- Ga2ThBr6 (#58): r2SCAN+rVV10 mean electron effective mass 36.00 m_e
- Pb2In2Si2O9 (Pna21): DFT-r2SCAN mean electron effective mass 0.88 m_e
- Tl2ThAs2O6 (#12): r2SCAN+rVV10 mean electron effective mass 0.95 m_e
- Na3In3OsO8 (R-3m): DFT-r2SCAN mean electron effective mass 7.20 m_e
- La6IrCl11 (C2/m): r2SCAN+rVV10 mean electron effective mass 6.10 m_e
- KCmW2O8 (#15): DFT-r2SCAN mean electron effective mass 4.20 m_e
- CoFeBr6 (#12): r2SCAN+U+rVV10 mean electron effective mass 2.50 m_e
- MnSbS2Cl (#62): r2SCAN+rVV10 mean electron effective mass 0.55 m_e
- HgGa2Po4 (#82): r2SCAN+rVV10 mean electron effective mass 0.03 m_e
- C34H28CoN4O10 (#2): r2SCAN+rVV10 mean electron effective mass 6.60 m_e
- TlCo3O6 (#12): r2SCAN+U mean electron effective mass 1.00 m_e
- BaMoF6 (#148): r2SCAN+U mean electron effective mass 35.00 m_e
- TaBO4 (I41/amd): DFT-r2SCAN mean electron effective mass 4.70 m_e
- Na2Ba6Nb2O9(PO4)2 (#164): DFT-r2SCAN mean electron effective mass 2.20 m_e
- Cs2PuO2Br4 (#12): r2SCAN+rVV10 mean electron effective mass 10.00 m_e
- KCa12Si4O18(SO4)2F (#166): DFT-r2SCAN mean electron effective mass 0.56 m_e
- CaMgPBr (#166): r2SCAN+rVV10 mean electron effective mass 0.48 m_e
- C17H17ClO4 (#2): r2SCAN+rVV10 mean electron effective mass 3.80 m_e
- Na2CS3 (#15): DFT-r2SCAN mean electron effective mass 1.00 m_e
- Rb2KTaSe4 (#121): r2SCAN+rVV10 mean electron effective mass 1.00 m_e
- BiAuBr6 (P-1): r2SCAN+rVV10 mean electron effective mass 2.60 m_e
- InSb3F18 (#165): r2SCAN+rVV10 mean electron effective mass 0.76 m_e
- CsBaMg2F7 (P4/mmm): DFT-r2SCAN mean electron effective mass 0.55 m_e
- C6H5BKN3 (#2): r2SCAN+rVV10 mean electron effective mass 11.00 m_e
- Na3NdPm2Te6 (C2/m): r2SCAN+rVV10 mean electron effective mass 0.44 m_e
- BaBe2(BO3)2 (#15): DFT-r2SCAN mean electron effective mass 0.71 m_e
- Cs2In6Ge3Te14 (#164): r2SCAN+rVV10 mean electron effective mass 0.31 m_e
- AuSbOS (#4): DFT-r2SCAN mean electron effective mass 0.82 m_e
- KHfF5 (#71): DFT-r2SCAN mean electron effective mass 2.90 m_e
- AgAuGa2Se4 (#82): r2SCAN+rVV10 mean electron effective mass 0.06 m_e
- Ba3Y2H2O5 (Imm2): DFT-r2SCAN mean electron effective mass 2.70 m_e
- SrAl2Te4 (#97): r2SCAN+rVV10 mean electron effective mass 0.31 m_e